| crystal | system | functional | remark | energy separation from the monolayer MoS₂ VBM up to the (0/-1) transition level [eV] |
|---|---|---|---|---|
| an S vacancy with added H near the interface of amorphous HfO2 on monolayer MoS2 | 1.5 Å into the monolayer MoS2 from interface 1 | TASK | one site in one model; the passivant doesn't stay bonded at the defect; a broken-symmetry spin state; its depth differs with its charge; the same calculation in HSE06 missed its lab check | 1.74 |